First-principles data

Formula & Symmetry & System & Method & Result \\
\hline
CoIrRu & P3m1, no. 156 & P = 12 GPa & LAK & density of states N(E) averaged over approximately E_F ± 0.2 eV 0.768 states/eV per atom; DOS spin polarization near E_F -4.66 %; largest on-site spin moment 2.173 Bohr magnetons \\
Hf2Zr2Se7Te & Cm & - & HSE12s & theoretical E_g 0.35 eV \\
Li8In & I4/mmm & - & DFT-r2SCAN & D_calc 1.619 g cm⁻³; mean NN distance 2.953 angstrom; lattice parameter a 9.078 angstrom; unit-cell edge length c 4.239 angstrom; mean In-site bond distance (CN = 12) 2.967 angstrom \\
Ag2BaMnS4 & I222, no. 23 & [001]–[100] shear strain: +0.75% & optB88-vdW & theoretical E_g 0.00 eV \\
Y3SiC & Pm-3m & - & DFT-PBEsol & volume 21.4 Å³/atom \\
CrO & P42/mmc, no. 131 & (001)-plane biaxial strain: -2.4% & DFT-PBEsol & largest on-site spin moment 2.939 Bohr magnetons; magnetocrystalline anisotropy energy (MAE, easy axis positive) -0.087 meV/atom; MAE density (easy axis if positive) -1.330 MJ/m³; orbital magnetic moment of the most magnetic element -0.014 Bohr magnetons; strain energy 4.587 meV/atom; ⟨σ_∥⟩ (tension positive) -2.651 GPa \\
Ru2TaZr & P4/mmm, no. 123 & under uniaxial strain of -1.2% in the [100] direction & DFT-PBEsol & density of states N(E) averaged over approximately E_F ± 0.2 eV 0.812 states/eV per atom; average Fermi velocity 3.500 10⁵ m/s; strain energy 1.991 meV/atom; uniaxial stress (tension positive) -3.273 GPa \\
HgCdSeTe & Pmm2 & Pmm2 order with 67% unlike pairs & DFT-PBEsol & volume 31.5 Å³/atom \\